First-principles data

## VCo2Ga3 (space group P4/mmm), (110) surface, 3.9 Å film
HSE06 hybrid DFT results
remark: doubtful: it includes the strain energy of another functional's geometry
surface energy γ: 1.74 J/m^2

## Heusler GaRu2Mn, (110) slab, slab thickness = 8.4 Å
PET-OMat-S (machine-learned potential) results
remark: not the ground state
surface energy γ: 2.25 J/m^2

## AlIn2P3 (space group No. 36), (110) slab, slab thickness = 11.9 Å
r2SCAN+rVV10 results
surface energy γ: 0.83 J/m^2

## AlInBP3 (space group No. 31), (100) slab, slab thickness = 11.1 Å
r2SCAN+SOC results
remark: doubtful: it includes the strain energy of another functional's geometry
surface energy γ: 0.63 J/m^2